Within ωB97M-V/SMD//B3LYP-D4 with no outer waters, [RuF3(H2O)3]⁻ in aqueous solution (octahedral, singlet) is found to have an IAO net charge q(Ru) of 0.98 e, a mean IAO partial charge on the F ligands of -0.78 e, a mean IAO fragment charge per aquo ligand of 0.12 e and a partial charge on the most positive H atom from intrinsic atomic orbital analysis of 0.429 e.

an interstitial H atom near the interface of a HfO<sub>2</sub> layer on Si(001) (3.7 Å into the Si from interface 1, the upper (001) face of Si against HfO<sub>2</sub>, bonded to 2 Si at charge +1, bonded to 1 Si at charge -1) was studied in DFT-HSE06 (remark: one site in one model; a metastable level; its depth differs with its charge; this method missed its lab check), where its thermodynamic transition level ε(0/-1) relative to the Si valence band maximum equals 0.79 eV, its trap level depth E<sub>c</sub> − E<sub>t</sub> for the 0/-1 transition, relative to E<sub>c</sub> of silicon equals 0.33 eV, its trap energy E<sub>T</sub> − E<sub>V</sub> for the 0/-1 transition, with respect to the a-HfO<sub>2</sub> valence band equals 3.01 eV and its trap depth below the conduction band of amorphous HfO<sub>2</sub>, 0/-1 transition equals 2.55 eV.

gaseous BH2(PH3)⁻ (singlet, rearranged, anion of: dihydrido(phosphine)boron) was studied in ωB97X-D3(BJ), where its Hirshfeld charge q(B) equals -0.23 e.

wurtzite Al0.67Sc0.33N with La on 16.7% of the cation sites ((0001) film at -3% biaxial strain, one quasi-random Al24Sc16La8N48 cell, single domain) was studied in DFT-PBEsol (remark: not checked against measurements), where its stiffness coefficient C11 equals 188 GPa, its stiffness coefficient C12 equals 122 GPa, its stiffness coefficient C13 equals 113 GPa, its stiffness coefficient C33 equals 215 GPa and its stiffness coefficient C44 equals 43 GPa.

Al(C2H5)Cl2* dissociation to AlCl2* + C2H5* on Al3Ti(110)-Al was studied in harmonic transition-state theory on r2SCAN+rVV10//rev-vdW-DF2 (remark: the same calculation in rev-vdW-DF2 missed its lab check on barriers), where its log10 k<sub>f</sub>(200 °C) in s⁻¹ equals 8.4, its log10 k<sub>f</sub>(300 °C) in s⁻¹ equals 9.1, its log10 k<sub>f</sub>(400 °C) in s⁻¹ equals 9.6, its log10 of the site-normalized backward rate constant in s⁻¹ at unit coverages, 300 °C equals 11.7 and its common logarithm of the reaction probability per molecule striking the surface from the gas at 300 °C equals 0.0.

Within scalar-relativistic r2SCAN, an isolated neutral Cs–Re atom pair (unrestricted formalism, lowest electronic state obtained) is found to have a ⟨S²⟩(R = 0.4 Å) of 0.00, a ⟨S²⟩(R = 0.45 Å) of 0.00, a ⟨S²⟩(R = 0.5 Å) of 0.00, a ⟨S²⟩(R = 0.6 Å) of 2.02, a ⟨S²⟩(R = 0.7 Å) of 3.04 and a ⟨S²⟩(R = 0.8 Å) of 0.00.

gaseous LaCl3(NHMe2) (name: trichloro(dimethylamine)lanthanum) was studied in ωB97X-D3(BJ), where its La–Cl distance (center to ligand) equals 2.631 Å, its La–N distance equals 2.567 Å, its Cl–La–Cl valence angle equals 120 °, its smallest Cl–La–N bond angle equals 92 ° and its θ<sub>max</sub>(Cl–La–N) equals 93 °.

Within scalar-relativistic LDA, an isolated neutral Sc–Se atom pair (b = 0 trajectory on the lowest electronic state found, as a function of relative translational energy) (remark: not checked against measurements) is found to have a turning-point distance for a collision energy of 1000 eV of 0.536 Å and a turning-point distance for a collision energy of 3000 eV of 0.3718 Å.

Within ωB97M-V//ωB97X-D3(BJ), gaseous GaMe2(SH) (name: dimethyl(sulfanyl)gallium) (remark: not checked against measurements) is found to have a vertical ionization energy of 9.57 eV, an adiabatic ionization potential of 8.94 eV, an adiabatic electron affinity E<sub>ea</sub> of 0.17 eV and a VDE of the anion of 1.12 eV.

The O atom (of those within 4 Å) whose 1s level changes most at interstitial H (charge -1) in amorphous In-Ga-Zn-O (In:Ga:Zn = 2:3:1) was studied in HSE06 on r2SCAN geometries (remark: such values missed their lab check; a learned potential made the glass; some sites include a lasting rearrangement of the glass; most sites probably have a lower form), where its mean absolute nuclear quadrupole coupling constant C_Q of oxygen-17 across 8 sites equals 4.41 MHz, its lower end of the range of ¹⁷O C_Q magnitudes across 8 sites equals 2.67 MHz, its unsigned ¹⁷O QCC (C_Q), max. over 8 sites equals 6.72 MHz and its 1σ spread in the magnitude of C_Q(¹⁷O) across 8 sites equals 1.17 MHz.

the gas-phase reaction GaCpMe2 → GaMe2 + Cp was studied in CCSD(T)//PBE0-D3(BJ) (remark: not checked against measurements), where its ΔH<sub>diss</sub>(298 K) of the bond equals 297.2 kJ/mol.

Within PBEsol on r2SCAN geometries, dissolved Pt in Ti<sub>2</sub>N in P4<sub>2</sub>/mnm (chemical-potential range limited by precipitation of the pure elements or by vacancies forming spontaneously, without other compounds as competing phases) (remark: the same calculation in r2SCAN missed its lab check) is found to have an equilibrium activation energy Q for diffusion via Ti vacancies in the Ti-rich limit, measured from its lowest-energy site of 6.05 eV and an equilibrium activation energy for diffusion by the Ti vacancy mechanism, relative to its most stable site (N-rich limit) of 3.49 eV.

P21/c ZrO<sub>2</sub> co-doped with 12.5% Al on the cation sublattice and 6.25% F on the anion sublattice (zero pressure, one Zr<sub>28</sub>Al<sub>4</sub>O<sub>60</sub>F<sub>4</sub> SQS) was studied in DFT (LDA) (remark: not checked against measurements), where its one third of the trace of the optical dielectric tensor equals 4.94.

the gas-phase dissociative ionization e⁻ + AlMe(OtBu) → AlMe + OtBu⁺ (rearranged) + 2 e⁻ was studied in ωB97M-V//ωB97X-D3(BJ) (remark: not checked against measurements), where its reaction threshold energy from thermochemistry at 0 K equals 9.11 eV.

an extra Ga atom in organosilicate glass (SiCOH) with one methyl group to each Si (charge +1, mean over cells) was studied in DFT-r2SCAN (remark: not checked against measurements; the glass is a bond-switching model), where its E<sub>m</sub> for migration 10 Å away from the lowest-energy site equals 0.83 eV.

An In atom (neighbours O at 2.08, 2.12, 2.19, 2.19, 2.22 and 2.29 Å; nearest metal In at 3.01 Å; 4.08 Å from the defect) at interstitial H (charge 0; as H on metal; nearest metals In at 2.0 Å, In at 2.1 Å, Zn at 3.1 Å, In at 3.2 Å and In at 3.5 Å) in a-In-Zn-O (cation ratio In:Zn = 5:1) was studied in HSE06 on r2SCAN geometries (remark: a learned potential made the glass; the structure isn't a minimum in HSE06; this method's Ga and In couplings were 30 to 70% too small in two measured radicals; the isotropic part lacks core polarization; this form is never the stable one in HSE06), where its isotropic hyperfine interaction with the indium-115 nucleus equals -66.0 MHz, its smallest-magnitude principal value of the ¹¹⁵In hyperfine tensor equals -55.7 MHz, its ¹¹⁵In hyperfine coupling tensor principal component (intermediate in magnitude) equals -70.5 MHz and its ¹¹⁵In hyperfine coupling tensor principal component (largest in magnitude) equals -71.9 MHz.

Within LC-ωPBE-D3(BJ)/SMD//B3LYP-D4, the aqueous cleavage of the Si-O bond of Si(OH)2-O in the ring Si(OH)2O(SiH2O)4 (a cluster model of SiO2) by water (3 additional explicit water molecules, pure water, associative mechanism) (remark: this method missed its lab check) is found to have a ΔG<sub>RC</sub> relative to isolated reactants (T = 25 °C) of 8.3 kJ/mol, a relative Gibbs energy of TS1 (Si-O formation, 25 °C, separated reactants taken as zero) of 51.8 kJ/mol, a free-energy difference at 25 °C (first intermediate, an adduct, minus separated reactants) of 48.4 kJ/mol, a relative free energy at 25 °C of the adduct formed as the second intermediate, with the sum of the isolated reactants set to zero of 78.3 kJ/mol, a ΔG(INT3, adduct) vs. separated reactants at 25 °C of 71.5 kJ/mol and a ΔG(separated reactants → product complex) at 25 °C of 23.4 kJ/mol.

a Si3≡Si• dangling bond near the HfSiO<sub>4</sub>/Si(001) interface (0.5 Å into the Si from interface 2, the lower (001) face of Si against HfSiO4, total charge 0, reaction: Si-H → bare Si + H in a nearby bond) was studied in DFT-r2SCAN (remark: one path at one site in one model; only H's modes are counted; the same calculation in HSE06 missed its lab check), where its zero-point energy of the transition state minus that of the reactant state, with hydrogen equals -0.056 eV, its zero-point energy contribution to the forward reaction barrier for deuterium equals -0.040 eV, its zero-point vibrational energy correction to the reverse activation barrier, ordinary hydrogen (¹H) equals -0.060 eV, its zero-point energy correction to the reverse barrier for deuterium equals -0.042 eV, its ZPE(final state) − ZPE(initial state), H isotope equals 0.003 eV and its change in reaction energy due to zero-point energy, deuterated equals 0.002 eV.

Within r2SCAN+rVV10, the reaction HfCl4 → HfCl3* + Cl* on hydroxylated m-ZrO<sub>2</sub>(-111), bridging OH coverage 4.5 nm⁻² (simulation cell cross-section 1.33 nm²) (remark: the product is barely a minimum) is found to have a Hf–O bond length of the newly formed bond in the product of 2.12 Å and a Cl–Zr bond length of the newly formed bond in the product of 2.51 Å.

interstitial Li in amorphous La<sub>2</sub>Si<sub>2</sub>O<sub>7</sub> (charge: +1, configurational average over supercells) was studied in r2SCAN+rVV10 on r2SCAN geometries (remark: not checked against measurements; a learned potential made the glass), where its E<sub>m</sub> for migration 10 Å away from the lowest-energy site equals 1.39 eV.

BF3 adsorbed on W(110), with half a layer of O in threefold hollows (2×1) (coverage 0.88 per nm², intact) was studied in rev-vdW-DF2, where its shortest bond length between an F atom of the adsorbate and an W atom of the surface equals 2.24 Å.

a free-standing Hf<sub>0.5</sub>Zr<sub>0.5</sub>O<sub>2</sub> slab (parent phase: polar orthorhombic Pca21, orientation: (110), cation layers: 8) (polar axis c, Hf and Zr in alternate planes, in-plane lattice relaxed, with areas as cut, bare) was studied in r2SCAN+rVV10 (remark: not checked against measurements), where its average bond length d<sub>avg</sub> of surface O coordinated to 2 metal atoms equals 2.00 Å, its average Bader charge of 2-fold coordinated surface O equals -1.26 e, its average bond length d<sub>avg</sub> of surface O coordinated to 3 metal atoms equals 2.11 Å and its average Bader charge of 3-fold coordinated surface O equals -1.31 e.

Within DFT-HSE06, substitutional Se (SeSi) in Si (charge +1, spin 1/2, about Td symmetry, nucleus: Si with 4 Si at 2.35 to 2.36 Å, 3.71 Å from the atom with the most spin, mean of 12 alike) (remark: the isotropic part lacks core polarization) is found to have a Si-29 contact hyperfine constant of -9.34 MHz and a silicon-29 dipolar hyperfine coupling constant (A∥ − A<sub>iso</sub>)/2 of -0.56 MHz.

the gas-phase abstraction pathway from CoCl<sub>2</sub> + H to CoCl + HCl was studied in transition-state theory with Eckart tunneling on CCSD(T)//ωB97X-D3(BJ) (remark: not checked against measurements; in ωB97M-V at 300 °C it's limited by collisions, so only an upper bound; overstated, as the saddle lies below the reactants; its basis overbinds saddles with such heavy atoms, so the barrier is probably too low), where its log10 k at 100 °C (high-pressure limit, k in cm³ molecule⁻¹ s⁻¹) equals -8.7, its log10 k at 200 °C (high-pressure limit, k in cm³ molecule⁻¹ s⁻¹) equals -8.6, its log10 k at 300 °C (high-pressure limit, k in cm³ molecule⁻¹ s⁻¹) equals -8.6 and its log10 k at 400 °C (high-pressure limit, k in cm³ molecule⁻¹ s⁻¹) equals -8.5.